Computed values

Formula; Symmetry; System; Method; Remark; Result
TiSnS4; P-3m1; neutral S vacancy (site 1 of 4), 36-atom cell; rVV10; -; "net magnetic moment of the simulation cell (spin only) 1.953 μB; maximum atom-resolved spin moment 0.468 μB"
Ba1 Pb2 S3; No. 164; P at the S position (next to 3 Ba and 3 Pb), 16.7% P; GGA-PBEsol; doubtful; "net magnetic moment of the simulation cell (spin only) 0.225 μB; maximum atom-resolved spin moment 0.067 μB"
Cd3ZnS2Te2; Pmm2; neutral Te-on-Cd antisite (next to 4 S), 32-atom cell; r2SCAN+rVV10; -; "net magnetic moment of the simulation cell (spin only) 2 μB; maximum atom-resolved spin moment 0.696 μB"
orthorhombic SrSnO3; Pnma; Fe substituting for Sn, 1 in 8; vdW-DF-cx; -; "net magnetic moment of the simulation cell (spin only) 4 μB; maximum atom-resolved spin moment 3.138 μB"
Ba1 O6 Se2 Sr1; No. 148; Sb at the Se position, 1 in 8; r2SCAN+D3(BJ)-ATM; -; net magnetic moment of the simulation cell (spin only) 1 μB
chalcopyrite CuGaS2; -; Zr at the Cu position, 1 in 8; PBEsol+SOC; doubtful: the moment doesn't fit the electron count, so bands are partly filled on this k-mesh; "net magnetic moment of the simulation cell (spin only) 1.663 μB; maximum atom-resolved spin moment 0.704 μB; maximum absolute local orbital moment 0.041 μB"
rock-salt PbTe; No. 225; Re at the Pb position, 6.25% Re; GGA-PBEsol; doubtful: the moment doesn't fit the electron count, so bands are partly filled on this k-mesh; "net magnetic moment of the simulation cell (spin only) 0.892 μB; maximum atom-resolved spin moment 0.504 μB"
K4 O4 Th1; No. 12; neutral Th on the K site (4-fold site), 27-atom cell; GGA-PBEsol; doubtful: the cell isn't fully relaxed; "net magnetic moment of the simulation cell (spin only) 1 μB; maximum atom-resolved spin moment 0.018 μB"
Au2 In1 Ti3; No. 123; neutral native In interstitial, 24-atom cell; TASK; doubtful; net magnetic moment of the simulation cell (spin only) 16.29 μB
Ba4SbBiO; I4mm; Te substituting for Sb, 1 in 5; GGA-PBEsol; doubtful; "net magnetic moment of the simulation cell (spin only) 0.222 μB; maximum atom-resolved spin moment 0.007 μB"
Mg3BN3; P4/mmm; neutral B interstitial, 56-atom cell; GGA-PBEsol; -; "net magnetic moment of the simulation cell (spin only) 1 μB; maximum atom-resolved spin moment 0.056 μB"
O8 Si1 Sn6; No. 119; Re at the Sn position, 1 in 12; DD-RSH-CAM; -; "net magnetic moment of the simulation cell (spin only) 1 μB; maximum atom-resolved spin moment 1.024 μB"
β-V2O5; No. 11; Ge at the O position (site 5 of 5), 1 in 20; TASK; -; "net magnetic moment of the simulation cell (spin only) 4 μB; maximum atom-resolved spin moment 1.229 μB"
BeCN2; I-42d; B substituting for Be, 1 in 12; r2SCAN+rVV10; -; "net magnetic moment of the simulation cell (spin only) 1 μB; maximum atom-resolved spin moment 0.076 μB"
Mn6 Sc1 Sn6; No. 191; Sb at the Sn position (site 3 of 3), 1 in 18; BEEF-vdW; doubtful; net magnetic moment of the simulation cell (spin only) 37.29 μB
Hf2 Se8 Sn1 Zr1; No. 156; In at the Sn position, 1 in 4; r2SCAN+D3(BJ); doubtful; net magnetic moment of the simulation cell (spin only) 0.933 μB
SrO4Cl2; -; neutral Sr vacancy in a sheet, 28-atom cell; LDA; -; "net magnetic moment of the simulation cell (spin only) 2 μB; maximum atom-resolved spin moment 0.057 μB"
SrZrGe2O7; C2; Cl substituting for O (site 3 of 4), 1 in 21; optB88-vdW; -; "net magnetic moment of the simulation cell (spin only) 1 μB; maximum atom-resolved spin moment 0.372 μB"
alpha-Ge3N4; -; Nb at the Ge position (site 2 of 2), 1 in 12; LDA; -; "net magnetic moment of the simulation cell (spin only) 0.939 μB; maximum atom-resolved spin moment 0.563 μB"
Hf2TiSiO8; I-4m2; Bi substituting for Ti, 1 in 4; MS1; -; "net magnetic moment of the simulation cell (spin only) 1 μB; maximum atom-resolved spin moment 0.328 μB"
Ba2 O6 Ru1 Ti1; No. 123; neutral Ru on the Ti site, 40-atom cell; HSEsol; -; "net magnetic moment of the simulation cell (spin only) 10 μB; maximum atom-resolved spin moment 1.267 μB"
S1 Se1 Te1 Zn3; No. 5; In at the Zn position (next to 2 S and 2 Se), 1 in 15; r²SCAN; -; "net magnetic moment of the simulation cell (spin only) 0.925 μB; maximum atom-resolved spin moment 0.237 μB"
A-type Y2O3; No. 164; Na at the Y position, 1 in 18; r²SCAN; -; "net magnetic moment of the simulation cell (spin only) 1.949 μB; maximum atom-resolved spin moment 0.144 μB"
Ag2 Be1 Se4 Sn1; No. 82; Cl at the Se position, 1 in 16; r2SCAN+D3(BJ)-ATM; -; "net magnetic moment of the simulation cell (spin only) 1 μB; maximum atom-resolved spin moment 0.199 μB"
Co1 O6 Re1 Sr2; No. 14; neutral Co on the Sr site, 40-atom cell; r2SCAN+rVV10; "not the ground state; doubtful"; "net magnetic moment of the simulation cell (spin only) 11 μB; maximum atom-resolved spin moment 2.588 μB"
α-PbO2-type MnF2; -; neutral H at an interstitial site, 24-atom cell; GGA-PBEsol; -; "net magnetic moment of the simulation cell (spin only) 1 μB; maximum atom-resolved spin moment 4.290 μB"
Al6 Ga1 Sb7; No. 160; neutral Sb monovacancy (site 2 of 7), 42-atom cell; mTASK; -; "net magnetic moment of the simulation cell (spin only) 1 μB; maximum atom-resolved spin moment 0.115 μB"
Ruddlesden–Popper K2SrTa2O7; -; neutral O monovacancy (site 1 of 3), 24-atom cell; M06-SX; doubtful; "net magnetic moment of the simulation cell (spin only) 0.500 μB; maximum atom-resolved spin moment 0.030 μB"
delafossite CuGaO2; -; Zr at the Cu position, 14.3% Zr; r²SCAN; doubtful: the moment doesn't fit the electron count, so bands are partly filled on this k-mesh; "net magnetic moment of the simulation cell (spin only) 2.544 μB; maximum atom-resolved spin moment 0.576 μB"
F2 Fe1 O2 Sb1; No. 15; Se at the O position, 1 in 12; r2SCAN+rVV10; -; "net magnetic moment of the simulation cell (spin only) 0.000 μB; maximum atom-resolved spin moment 4.088 μB"
Cu2 Se4 Sn1 Zn1; No. 121; Cr at the Cu position, 1 in 8; GGA-PBEsol; doubtful: the moment doesn't fit the electron count, so bands are partly filled on this k-mesh; "net magnetic moment of the simulation cell (spin only) 4.462 μB; maximum atom-resolved spin moment 3.521 μB"
Hf1 S4 Se2 Zr2; No. 164; Br at the Se position, 1 in 8; v2-sregTM; doubtful; "net magnetic moment of the simulation cell (spin only) 0.464 μB; maximum atom-resolved spin moment 0.026 μB"